First-principles data

Task: estimate the r2SCAN with HSE06 band edges result for Al on Mg's site in Mg3TeO6 (R3) (site 3a at 0 0 0) (remark: further charges may be stable).
Answer: unpaired electrons (charge +1) 0.00 and unpaired electrons (charge 0) 1

Task: estimate the r2SCAN with HSE06 band edges result for an oxygen-site vacancy in BaMo3O10 (P2_1/c, no. 14) (4e (0.11, 0.61, 0.66)) (remark: further charges may be stable).
Answer: unpaired electrons (charge +2) 0.00 and unpaired electrons (charge +1) 1

Task: estimate the r2SCAN+rVV10 with HSE06 band edges result for a tin-site vacancy in Ba3Sn2P4 (P2_1/c, no. 14) (4e (0.35, 0.62, 0.41)) (remark: further charges may be stable).
Answer: unpaired electrons (charge +2) 0.00, unpaired electrons (charge 0) 0.00, unpaired electrons (charge -2) 0.00, unpaired electrons (charge -3) 1 and unpaired electrons (charge -4) 0.00

Task: estimate the r2SCAN with HSE06 band edges result for Sr vacancy in SrAu2O4 (I41/a) (remark: further charges may be stable).
Answer: unpaired electrons (charge -1) 1 and unpaired electrons (charge -2) 0.00